Task: estimate the r2SCAN result for a (010)-oriented monoclinic ordered CdS0.25Se0.75 surface [C2/m, #12] (9.8 Å thin film).
Answer: density of states within about 0.2 eV of the Fermi level 0.135 states/eV per atom

Task: estimate the r2SCAN+rVV10 result for the (001) surface of LaCo4B4 [P42/n] (7.5 Å film).
Answer: density of states within about 0.2 eV of the Fermi level 0.589 states/eV per atom

Q: What does PBEsol give for orthorhombic Zn2AuLaSi [Imm2, #44]?
A: The density of states within about 0.2 eV of the Fermi level is 0.359 states/eV per atom, the shear modulus (Hill average) is 47.53 GPa, the Young's modulus (Hill average) is 123.4 GPa, the Poisson's ratio (Hill average) is 0.298, the longitudinal speed of sound in a polycrystal is 4.347 km/s and the transverse speed of sound in a polycrystal is 2.332 km/s.

Task: estimate the r2SCAN result for a (001) surface slab of CmAs (t ≈ 12 Å, Sn replacing the outermost Cm atoms).
Answer: density of states within about 0.2 eV of the Fermi level 0.206 states/eV per atom, spin polarisation near the Fermi level 29.34 % and largest spin moment on one atom 6.546 μB

Q: What does HSE06 give for a (110)-oriented tetragonal RuWTaTi surface [P4mm, #99] (8.9 Å thin film)?
A: The density of states within about 0.2 eV of the Fermi level is 0.576 states/eV per atom.

Task: estimate the HSE06 result for a (100)-oriented tetragonal AgTaHf surface [P4/nmm, #129] (13.5 Å thin film).
Answer: density of states within about 0.2 eV of the Fermi level 0.749 states/eV per atom

Q: What does PBEsol give for a (110)-oriented tetragonal Ru5ZrSc4 surface [P4/mmm, #123] (4.5 Å thin film)?
A: The density of states within about 0.2 eV of the Fermi level is 1.067 states/eV per atom.

Q: What does HSE12+SOC give for a (11-20)-oriented trigonal VNb3N4 surface [P3m1, #156] (7.8 Å thin film)?
A: The density of states within about 0.2 eV of the Fermi level is 0.139 states/eV per atom.

Q: What does r2SCAN+SOC give for a (101)-oriented tetragonal PtIr5 surface [P4/mmm, #123] (10.6 Å thin film)?
A: The density of states within about 0.2 eV of the Fermi level is 1.083 states/eV per atom.

Task: estimate the BEEF-vdW result for a (10-10)-oriented hexagonal AlCuLu surface [P-62m, #189] (12.1 Å thin film) (remark: doubtful).
Answer: density of states within about 0.2 eV of the Fermi level 0.597 states/eV per atom

Q: What does mBEEF give for a (10-10) surface slab of AlTaTi (~8 Å thick)?
A: The density of states within about 0.2 eV of the Fermi level is 0.849 states/eV per atom.

Task: estimate the PBEsol result for a (001)-oriented orthorhombic Ru5Y6Mg surface [Immm, #71] (7.2 Å thin film).
Answer: density of states within about 0.2 eV of the Fermi level 1.033 states/eV per atom

Q: What does PBEsol give for a (110)-oriented tetragonal NbZr3HfN5 surface [I4mm, #107] (4.5 Å thin film)?
A: The density of states within about 0.2 eV of the Fermi level is 0.475 states/eV per atom.

Task: estimate the r2SCAN result for a (101)-oriented tetragonal ZnPd3Mg2 surface [P4/mmm, #123] (11.4 Å thin film) (remark: doubtful).
Answer: density of states within about 0.2 eV of the Fermi level 0.328 states/eV per atom

Task: estimate the PBEsol result for a (001)-oriented orthorhombic MnBiO3 surface [Pnma, #62] (5.4 Å thin film).
Answer: density of states within about 0.2 eV of the Fermi level 0.144 states/eV per atom, spin polarisation near the Fermi level 100 % and largest spin moment on one atom 3.175 μB

Q: What does PBEsol give for a (11-20) surface slab of ZnAgPdBa (~9 Å thick)?
A: The density of states within about 0.2 eV of the Fermi level is 0.385 states/eV per atom.

Task: estimate the r2SCAN+SOC result for a (100)-oriented tetragonal PtIrTiMg surface [I-4m2, #119] (10.3 Å thin film).
Answer: density of states within about 0.2 eV of the Fermi level 0.703 states/eV per atom

Q: What does LDA give for a (0001)-oriented trigonal In2Hf6N surface [P-3m1, #164] (15.3 Å thin film)?
A: The density of states within about 0.2 eV of the Fermi level is 1.208 states/eV per atom.

Q: What does HSE06 give for a (100)-oriented tetragonal Zn2RuY surface [I4/mmm, #139] (4.0 Å thin film) (remark: doubtful)?
A: The density of states within about 0.2 eV of the Fermi level is 0.625 states/eV per atom.

Q: What does HSE06 give for tetragonal Rh5HfY4 [P4/mmm, #123]?
A: The density of states within about 0.2 eV of the Fermi level is 0.387 states/eV per atom.

Q: What does PBEsol+D3(BJ) give for a (110)-oriented cubic AuSn surface [Pm-3m, #221] (12.3 Å thin film)?
A: The density of states within about 0.2 eV of the Fermi level is 0.404 states/eV per atom.

Task: estimate the BLYP result for tetragonal ScY4As5 [I4/m, #87].
Answer: density of states within about 0.2 eV of the Fermi level 0.110 states/eV per atom

Q: What does PBEsol give for a (100)-oriented tetragonal Ru2LaGeP surface [I4mm, #107] (8.3 Å thin film)?
A: The density of states within about 0.2 eV of the Fermi level is 0.562 states/eV per atom.

Task: estimate the HSE06 result for a (010)-oriented monoclinic Pt4La3Ge2 surface [C2/m, #12] (8.6 Å thin film).
Answer: density of states within about 0.2 eV of the Fermi level 0.545 states/eV per atom

Q: What does MS-PBEl give for orthorhombic CdPb2SeTe2 [Imm2, #44]?
A: The density of states within about 0.2 eV of the Fermi level is 0.065 states/eV per atom.

Task: estimate the BEEF-vdW result for a (0001)-oriented rhombohedral Sn4AgNi2 surface [R-3m, #166] (8.8 Å thin film).
Answer: density of states within about 0.2 eV of the Fermi level 0.739 states/eV per atom

Q: What does PBEsol give for the (010) surface of Au3Sn2 [Fdd2] (3.5 Å film)?
A: The density of states within about 0.2 eV of the Fermi level is 0.531 states/eV per atom.

Task: estimate the HISS result for the (10-10) surface of AuBi2Sb [R-3m] (5.0 Å film).
Answer: density of states within about 0.2 eV of the Fermi level 0.168 states/eV per atom

Task: estimate the r2SCAN result for hexagonal AlMn4C2As [P-6m2, #187].
Answer: density of states within about 0.2 eV of the Fermi level 0.429 states/eV per atom, spin polarisation near the Fermi level -23.18 % and largest spin moment on one atom 2.384 μB

Task: estimate the r2SCAN+rVV10 result for a (001)-oriented orthorhombic Co2TaB4 surface [Immm, #71] (18.5 Å thin film).
Answer: density of states within about 0.2 eV of the Fermi level 0.376 states/eV per atom

Task: estimate the HSEsol result for a (100)-oriented tetragonal Al2ZnW surface [I-4m2, #119] (7.4 Å thin film).
Answer: density of states within about 0.2 eV of the Fermi level 0.236 states/eV per atom

Task: estimate the r2SCAN+D3(BJ)-ATM result for the (100) surface of ScZnSn [Pnma] (13.3 Å film).
Answer: density of states within about 0.2 eV of the Fermi level 0.506 states/eV per atom